DFT results

## ScFeF6 (Fm-3m)
DFT (r2SCAN) results
largest atomic moment: 4.06 μB
magnetisation: 0.00 T
lead of parallel spins over the best other order: -4 meV per magnetic atom

## Co2CsCl5 (P31m)
r2SCAN+U+rVV10 results
density: 3.27 g/cm³
energy above competing phases: 45 meV/atom